crystal & symmetry & functional & VBM offset between the two spin channels [eV] & fully spin-polarised energy range at the bottom of the conduction band [eV] \\
\hline
Ga3V8Mo4S24 & P1 & r²SCAN & 0.04 & 0.15 \\
AuSb₂H₄F₁₆ & P1̄, No. 2 & r²SCAN+rVV10 & 0.59 & 1.98 \\